With PBEsol, we obtain for the (1 1 0) facet of HfCrFeAl (No. 216) (t_film = 4.3 Å) a mean nearest-neighbor separation of 2.452 angstrom, a vertical distance between the film's topmost and bottommost nuclei of 2.539 angstrom and a shortest interatomic distance of 2.378 angstrom.

Calculations on Sb₄SiS₈ (No. 216) with MS2 yield an effective mass of electrons of 0.35 m_0.

With HISS, we obtain for the (10-10) surface of CoPtF6 (R-3) (7.2 Å film) an E_vac − E_CBM of 8.12 eV.

Calculations on Br substituting for Te (4-fold site) in SrTe3 (P-421m) (1 in 24) with PBEsol yield an a-axis lattice constant of 7.760 angstrom, a c-axis length of 4.199 angstrom, an average bond length at the dopant site (4 nearest neighbors) of 3.437 angstrom and a relative variation of the volume per atom of 1.191 %.

Calculations on neutral O at an interstitial site in TiAl₇ (No. 225) (32-atom simulation cell) with LDA yield a N(E) within ~0.4 eV of EF of 0.551 states/eV per atom.

With r²SCAN+SOC, we obtain for substitutional Cd on the Zn site (site 2 of 3) in ScHf₂Zn₉ (No. 12) (1/27 substitution) a N(E) within ~0.4 eV of EF of 0.580 states/eV per atom.

With PBEsol, we obtain for substitutional Cd on the Mn site in MnNi₃ (No. 194) (1/6 substitution) a ΔE_sub of 0.97 eV.

With r²SCAN+rVV10+SOC, we obtain for a neutral Ag-on-La antisite in La₂Ag₃InAl₄ (No. 115) (30-atom simulation cell) a N(E) within ~0.4 eV of EF of 0.403 states/eV per atom.